Ru(0001) surface with a (2×2) quarter-monolayer oxygen overlayer at hcp sites and 23.8 subsequently adsorbed fluorine atoms per nm², 1.01 nm² supercell by r2SCAN+rVV10 (remark: a rebuilt layer, which a real surface needn't reach; from a provisional projection) -> mean ICOHP of the intact back bonds to O, Ru before the modification (surface Ru bonded to 1 F of the added atoms) -1.48 eV, mean ICOHP of the intact back bonds to O, Ru after the modification (surface Ru bonded to 1 F of the added atoms) -1.59 eV